Task: estimate the HISS result for C on Ga's site near the interface of Al2O3 on GaN(0001) (3.3 Å into the GaN from interface 1, the Ga face, (0001), of GaN against Al2O3) (remark: one site in one model; shallow levels aren't counted; includes a wider rearrangement of the stack).
Answer: most stable defect charge state with the Fermi energy at the valence-band maximum of GaN 4 e and stable charge state at the CBM of GaN -1 e